DFT results

Lu-doped wurtzite Al₀.₇₅Sc₀.₂₅N with Lu on 2.08% of cation sites (fully relaxed, single Al₃₅Sc₁₂LuN₄₈ SQS) was studied in HSE06 (remark: the same calculation in r2SCAN+rVV10 missed its lab check), where its high-frequency dielectric constant perpendicular to the c axis equals 4.64 and its extraordinary component of the high-frequency dielectric tensor, E ∥ c equals 4.83.
B-doped wurtzite AlN with B on 16.7% of cation sites ((0001) film, -1% biaxial strain, one Al₄₀B₈N₄₈ SQS) was studied in r2SCAN (remark: the same calculation in r2SCAN+rVV10 missed its lab check), where its high-frequency dielectric constant perpendicular to the c axis equals 4.29 and its extraordinary component of the high-frequency dielectric tensor, E ∥ c equals 4.52.
Y-doped wurtzite AlN with Y on 33.3% of cation sites ((0001) film, -1% biaxial strain, one Al₃₂Y₁₆N₄₈ SQS) was studied in PBEsol (remark: the same calculation in r2SCAN+rVV10 missed its lab check), where its high-frequency dielectric constant perpendicular to the c axis equals 5.68 and its extraordinary component of the high-frequency dielectric tensor, E ∥ c equals 5.77.
Within r2SCAN, wurtzite Al₀.₇₅Sc₀.₂₅N:O with 6.25% anion-site substitution and 2.08% of cation sites vacant for charge compensation ((0001) film, +1% biaxial strain, one Al₃₅Sc₁₂N₄₅O₃ SQS) (remark: the same calculation in r2SCAN+rVV10 missed its lab check) is found to have a high-frequency dielectric constant perpendicular to the c axis of 4.66 and an extraordinary component of the high-frequency dielectric tensor, E ∥ c of 4.82.
wurtzite Al0.67Sc0.33N with Zn on 18.8% of the cation sites and compensating vacancies on 6.25% of the N sites (stress-free, one quasi-random Al23Sc16Zn9N45 cell) was studied in LDA (remark: the same calculation in r2SCAN+rVV10 missed its lab check), where its high-frequency dielectric constant perpendicular to the c axis equals 5.70 and its extraordinary component of the high-frequency dielectric tensor, E ∥ c equals 6.20.
Zn and Zr co-doped wurtzite Al₀.₇₅Sc₀.₂₅N (4.17% and 4.17% of cation sites, respectively) (fully relaxed, single Al₃₂Sc₁₂Zr₂Zn₂N₄₈ SQS) was studied in HSE06 (remark: the same calculation in r2SCAN+rVV10 missed its lab check), where its high-frequency dielectric constant perpendicular to the c axis equals 4.79 and its extraordinary component of the high-frequency dielectric tensor, E ∥ c equals 5.01.
Within PBEsol, hexagonal wurtzite Al₀.₆₇Sc₀.₃₃N with a cation-site Si fraction of 8.33% and an anion-site C fraction of 8.33% (fully relaxed, single Al₂₈Sc₁₆Si₄C₄N₄₄ SQS) (remark: the same calculation in r2SCAN+rVV10 missed its lab check) is found to have a high-frequency dielectric constant perpendicular to the c axis of 5.72 and an extraordinary component of the high-frequency dielectric tensor, E ∥ c of 6.12.
Within LDA, Ga and Y co-doped wurtzite AlN (12.5% and 12.5% of cation sites, respectively) (fully relaxed, single Al₃₆Ga₆Y₆N₄₈ SQS) (remark: the same calculation in r2SCAN+rVV10 missed its lab check) is found to have a high-frequency dielectric constant perpendicular to the c axis of 5.09 and an extraordinary component of the high-frequency dielectric tensor, E ∥ c of 5.24.